Simulation summary

Au₂PbY₂, (100) thin film, ~8 Å thick
functional: r2SCAN meta-GGA
work function: 3.56 eV

AuBiMg₂Pd₄ (space group R3̄m), (112̄0) facet, d_slab = 11.3 Å
functional: MVS
work function: 4.31 eV

ScAsTe (space group Pnma), (010) surface, 3.9 Å film
functional: DFT-LDA
work function: 4.97 eV

GeYZr (space group I4/mmm), (100) facet, d_slab = 8.2 Å
functional: vdW-DF3-opt1
work function: 3.53 eV

MnNiSTe (space group R3m), free-standing 2D crystal, 2 ML
functional: r2SCAN+rVV10
remark: doubtful
work function: 4.86 eV

PtRh₂ (space group I4/mmm), (101) facet, d_slab = 10.5 Å
functional: r2SCAN meta-GGA
work function: 4.84 eV

N₄VZr₄ (space group I4/m), (110) facet, d_slab = 9.8 Å
functional: DFT (PBEsol)
work function: 2.67 eV

Ba₅Sr₄ (space group I4/mmm), (100) facet, d_slab = 14.3 Å
functional: r2SCAN meta-GGA
work function: 2.37 eV

CaLaS₂ (space group P4/mmm), (110) facet, d_slab = 8.6 Å
functional: HSE06 hybrid DFT
remark: doubtful
work function: 1.87 eV

HfSiW (space group Pnma), (100) facet, d_slab = 13.8 Å
functional: r2SCAN meta-GGA
work function: 3.36 eV

AgCu₄Pt₂ (space group R3m), (112̄0) facet, d_slab = 5.4 Å
functional: r2SCAN+D3(BJ)
work function: 4.54 eV

Zr2TiAu (space group P4/mmm), (110) surface, 6.6 Å film
functional: BEEF-vdW
work function: 3.97 eV

Pd₃V₂ (space group I4/mmm), (110) facet, d_slab = 3.8 Å
functional: r2SCAN meta-GGA
work function: 4.47 eV

TiVFeCo (space group F-43m), (110) surface, 4.1 Å film
functional: r2SCAN meta-GGA
remark: doubtful
work function: 4.19 eV

Rh2In2Sn, (10-10) film, about 8 Å thick (on the ordered crystal's own axes), with Al for the outermost In
functional: optB88-vdW
work function: 4.58 eV

Ga₂VZr₆, (101̄0) thin film, ≈13-Å-thick layer with the outermost Ga substituted by Al, indices in the ordered crystal's lattice basis
functional: optPBE-vdW
work function: 3.83 eV

CTaTiZn (space group R3m), (112̄0) facet, d_slab = 4.6 Å
functional: DFT (PBEsol)
work function: 3.69 eV

AlGe₂Pd₇ (space group I4/mmm), (100) facet, d_slab = 6.0 Å
functional: DFT-LDA
work function: 4.90 eV

FeLa (space group R3̄m), (112̄0) facet, d_slab = 5.9 Å
functional: r2SCAN meta-GGA
remark: doubtful
work function: 3.02 eV

V10Co (space group C2/m), (110) surface, 7.7 Å film
functional: r2SCAN meta-GGA
work function: 4.04 eV

GaPt₈ (space group I4/mmm), (110) facet, d_slab = 11.7 Å
functional: HSE06 hybrid DFT
work function: 5.53 eV

Au3Ag2 (space group P4/m), (110) surface, 18.0 Å film
functional: r2SCAN+D3(BJ)+SOC
work function: 4.54 eV

CoMo₄Ta₅, (110) thin film, ~9 Å thick
functional: r2SCAN meta-GGA
work function: 4.74 eV

PdCuGa, (100) film, about 8 Å thick
functional: r2SCAN meta-GGA
work function: 4.49 eV